BLiSe2 [I-42d, #122], -0.5% uniaxial strain along [001] by HSE06 => mean transverse strain 0.185 %
ordered Hg0.4Zn0.6S [R3m, #160], -2% uniaxial strain along [1-100] by HSE06 => mean transverse strain 0.637 %
AlAgF6 [R-3], -3% uniaxial strain along [0001] by r2SCAN => mean transverse strain 1.451 %
BeMn3Te4 [P-4m2], +1.5% uniaxial strain along [110] by r2SCAN => mean transverse strain -0.570 %
Al3O2Sc9 [P-3m1, #164], -1.2% uniaxial strain along [11-20] by r2SCAN => mean transverse strain 0.287 %
bismuth-I, +1.5% uniaxial strain along [11-20] by r2SCAN => mean transverse strain -0.618 %
MgPt2Al [P4/mmm], +1% uniaxial strain along [001] by r2SCAN => mean transverse strain -0.342 %
Co3Ni [I4/mmm], -1% uniaxial strain along [110] by r2SCAN => mean transverse strain 0.290 %
NiPd4Ru4 [I4/mmm, #139], +1% uniaxial strain along [001] by r2SCAN => mean transverse strain -0.349 %
Ga2In4SSe5 [P3m1, #156], +2.4% uniaxial strain along [1-100] by HSE06+D3 => mean transverse strain -0.341 %
Gd2MoO2 [I4/mmm], +2% uniaxial strain along [001] by PBEsol => mean transverse strain -0.553 %
Nb7Ni [R-3m, #166], -0.5% uniaxial strain along [11-20] by r2SCAN => mean transverse strain 0.181 %